First-principles data

[r2SCAN ΔSCF on r2SCAN+rVV10 geometries] OH-terminated α-cristobalite SiO2(101) bearing 4.9 single Si–OH groups per square nanometer, C atom (in a molecule with no bond to the surface; bonded to 3 H and C; one of 2 alike) of intact adsorbed acetylacetone (enol), coverage 0.61 per nm² (remark: not checked against measurements): ΔEB(C 1s) relative to C bound to 3 H and C (non-H neighbor at 1.50 Å) in the free Hacac molecule = -0.02 eV, initial-state part of the C 1s shift (relative to C bonded to 3 H and C in gaseous Hacac, 1.50 Å from its heavy neighbour) = 0.70 eV, final-state (screening) part of the C 1s shift (relative to C bonded to 3 H and C in gaseous Hacac, 1.50 Å from its heavy neighbour) = -0.72 eV